Computed values

[r2SCAN meta-GGA] amorphous In-Ga mixed oxide with a molar In-to-Ga ratio of 2:1, O atom (bonded to 2 In and 2 Ga; to 2 In and 1 Ga without the defect; 3.94 Å from the defect) at an O vacancy holding one H (charge -1; as H on metal; the missing O was bonded to 2 In and 1 Ga; nearest metals Ga at 1.8 Å, In at 2.0 Å, In at 2.4 Å, In at 3.4 Å and In at 3.5 Å) (remark: not checked against measurements; a learned potential made the glass; it may ionize in a larger cell; metals trap two of the electrons, and in HSE06 such forms are almost never as stable as charge +1; includes a lasting rearrangement of the glass; without the cell's charged background, about 0.2 eV higher per unit of positive charge; with the core hole its sign may differ): O 1s binding energy shift without final-state effects, relative to the O average in the defect-free film = 0.29 eV, initial-state O 1s core-level binding energy shift relative to the same atom in the defect-free structure = 0.24 eV
[DD-r2SCAN + one-dimensional multiphonon theory with HSE06 coupling] corundum (alumina), hafnium–hydrogen complex (Hf_Al–Hᵢ), net spin 1 μB at charge +1 and 0 μB at charge 0 (remark: one charge is never the lowest (negative U); such values missed their lab check badly, and real capture can be far faster): σp (direct multiphonon, 300 K, q = 0) = 1.1e-21 cm²
[HSE06+D3(BJ)//r2SCAN+rVV10] single Os adatom on uncoated GaN(101̄0) (remark: the same calculation in r2SCAN+rVV10 missed its lab check on metal adatoms; the adatom is metastable, as it's lower once it enters or rearranges the surface; functionals disagree on its spin): ΔE_ads from the free atom (negative = exothermic) = -3.121 eV
[optB86b-vdW on r2SCAN geometries] Hf in P63/mmc, Re migration by the vacancy mechanism, on Hf's site, paired with a vacancy of Hf (remark: the same calculation in r2SCAN missed its lab check on differences between solutes): intrinsic diffusion activation energy (equilibrium vacancies) = 3.06 eV, activation energy of diffusion at a fixed vacancy concentration = 0.74 eV